Computed values

gaseous WF4(OH), name: tetrafluoro(hydroxo)tungsten | ωB97X-D3(BJ) | highest Hirshfeld spin population on one F atom 0.07 | Hirshfeld spin population on the hydroxo ligand 0.06
bare C54-TiSi2(001), reaction Ru(tmm)(CO)3 → Ru(tmm)(CO)2* + CO* (Ru(tmm)(CO)3 = tricarbonyl(trimethylenemethane)ruthenium) at a full inhibitor layer of aniline (bound by aniline → C6H6N* + H*; 4.5 per nm²), less one molecule per cell,, 1.57 nm² cell | r2SCAN+rVV10 (remark: not checked against measurements; a spectator ligand has slipped on or left its metal; other bonds change too; the inhibitors move aside, over an unknown barrier; the slab has a lower form) | reaction energy (from the separated reactants to the adsorbed products) 0.34 eV
pristine Ru(0001), recoil ejection of Ru from the surface, primary knock-on atom: outermost Ru with 9 Ru–Ru bonds to the surface, 8.643 eV along the outward normal, 0.76 nm² simulation cell, 0 K, one trajectory | r2SCAN molecular dynamics | kinetic energy of the Ru along the normal (at 14.32 fs) 7.63 eV | kinetic energy of the Ru along the normal (at 26.45 fs) 6.62 eV | kinetic energy of the Ru along the normal (at 42.33 fs) 5.27 eV | kinetic energy of the Ru along the normal (at 60.51 fs) 3.79 eV | kinetic energy of the Ru along the normal (at 78.39 fs) 2.71 eV | kinetic energy of the Ru along the normal (at 104.54 fs) 1.71 eV
amorphous oxide of In and Zn in the atomic ratio 1:3, Zn atom (bonded to 4 O; 3.90 Å from the defect) at an O vacancy (charge 0; the missing O was bonded to 1 In and 3 Zn; nearest metals Zn at 1.8 Å, Zn at 1.8 Å, Zn at 1.8 Å, In at 2.2 Å and Zn at 3.1 Å) | DFT (r2SCAN) (remark: not checked against measurements; a learned potential made the glass; includes a lasting rearrangement of the glass; with the core hole its sign may differ) | initial-state Zn 1s binding-energy shift (relative to its element's mean in the defect-free film) -0.17 eV | initial-state Zn 1s binding-energy shift (relative to the same atom without the defect) -0.25 eV
a-InGaZnO (In:Ga:Zn = 1:1:4), O atom (bonded to 3 In and 1 Zn; 3.44 Å from the defect) at interstitial H (charge -1; as a hydroxyl; nearest metals In at 2.4 Å, Zn at 2.5 Å, In at 2.6 Å, Zn at 2.6 Å and Ga at 3.5 Å) | DFT (r2SCAN) (remark: not checked against measurements; a learned potential made the glass; it may ionize in a larger cell; metals trap two of the electrons, and in HSE06 such forms are almost never as stable as charge +1; without the cell's charged background, about 0.2 eV higher per unit of positive charge; with the core hole its sign may differ) | initial-state O 1s binding-energy shift (relative to its element's mean in the defect-free film) -0.35 eV | initial-state O 1s binding-energy shift (relative to the same atom without the defect) -0.07 eV
reaction Mo(CH<sub>2</sub>CHCHCH<sub>2</sub>)<sub>3</sub>* + O* → Mo(CH<sub>2</sub>CHCHCH<sub>2</sub>)<sub>2</sub>* + CH<sub>2</sub>CHCH(CH<sub>2</sub>)O* on the Mo(110) surface | RPBE//rev-vdW-DF2 (remark: this method puts whole depositions too far uphill) | reaction energy (each species adsorbed separately) 0.90 eV
2H-tungsten(IV) sulfide, Sb atom occupying a W lattice site, dopant-favourable growth limit, (Δμ_Sb, Δμ_W) = (-0.79, -2.74) eV with respect to the elements | r2SCAN+rVV10 with HSE06 band edges (remark: not checked against measurements) | formation energy with Fermi level at valence band top (charge 0) 3.93 eV | formation energy with Fermi level at valence band top (charge -1) 4.27 eV | formation energy with Fermi level at valence band top (charge -2) 5.75 eV | formation energy with Fermi level in mid gap 3.48 eV
hydrogenated a-SiC containing 42 atom % H (Si<sub>40</sub>C<sub>44</sub>H<sub>60</sub> supercell), reaction Si-C + H2O → Si-OH + H-C of one molecule with one Si-C bond, at one 1.9 Å bond picked for a low transition state, with the attacked Si bonded to 4 C, and the leaving C to 4 Si at angles of 86°, 121° and 122° to the bond, in the product | r2SCAN+rVV10 (remark: the glass is a bond-switching model) | distance from the attacked Si to the leaving C 2.61 Å | distance from the attacked Si to the molecule's O 1.74 Å | distance from the molecule's O to the transferred H 1.59 Å | distance from the leaving C to the transferred H 1.08 Å